At the HSE06 hybrid DFT level, the point defect P_{Al} in Rh2O3(II)-type Al2O3 (substitution level 1/16) shows a computed widest gap near the Fermi level of 5.085 eV and a computed gap between filled and empty levels of 5.085 eV. Experimentally, undoped Al2O3 (phase not stated) has a band gap of 8.7 eV.